First-principles data

F diffusion along the Σ11 (332)[1-10] symmetric tilt grain boundary in bcc Mo | DFT-r2SCAN (remark: this method missed its lab check) | energy of the substitutional F above the most stable state of F there: 0.89 eV | energy of the interstitial F above the most stable state of F there: 0.00 eV